V4Co4SiGe3 (P-43m); SevenNet-l3i5 (machine-learned potential); bulk modulus: 181 GPa
Fe-langasite Ba3Fe3Si2NbO14, Ga_Si, substitution level 1/4; DFT-r2SCAN (remark: not the ground state); lattice constant a: 8.576 Å; lattice constant c: 5.255 Å; mean distance from the doped site to its 4 nearest neighbours: 1.840 Å; change in volume per atom: 0.252 %
Sr3Lu4O9 (No. 155); DFT-r2SCAN; energy of formation: -3.52 eV per atom
Ba2Sr2S3O (No. 139); DFT-HSE06; density: 4.181 g/cm³; mean distance to the nearest neighbour: 2.834 Å; lattice constant a: 6.145 Å; lattice constant c: 11.83 Å; mean distance from O to its 6 nearest neighbours: 2.912 Å; mean distance from S to its 6 nearest neighbours: 3.084 Å
ScHfIrCo (No. 216); DFT-PBEsol; elastic constant C12: 135.1 GPa; elastic constant C44: 76.67 GPa; largest spin moment on one atom: 0.969 μB; Poisson's ratio (Hill average): 0.326; longitudinal speed of sound in a polycrystal: 4.623 km/s; transverse speed of sound in a polycrystal: 2.349 km/s
AgSnGeSe4 (No. 5); DFT-HSE06; theoretical band gap: 0.00 eV
K2NiO2, (110) slab, slab thickness of about 11 Å; N12-SX; electron affinity: 1.39 eV
Sc6MnAs2, (10-10) slab, thickness ≈ 12 Å, indices referred to the ordered cell; DFT-HSE06; theoretical band gap: 0.00 eV
Cs2SiH6 (110) surface (No. 225), d_slab = 8.9 Å; PET-MAD-S 1.6 (machine-learned potential); surface energy: 0.19 J/m²
Co2Pt2Ni3 (No. 12), O_i^{0}, 28-atom supercell; DFT-r2SCAN; largest shift of a host atom: 0.378 Å
In3BAs2Sb2 (010) surface (No. 8), d_slab = 4.2 Å; DFT-PBEsol; theoretical smallest direct gap: 1.442 eV
LaAuO3 (No. 11); DFT-PBEsol; theoretical smallest direct gap: 1.825 eV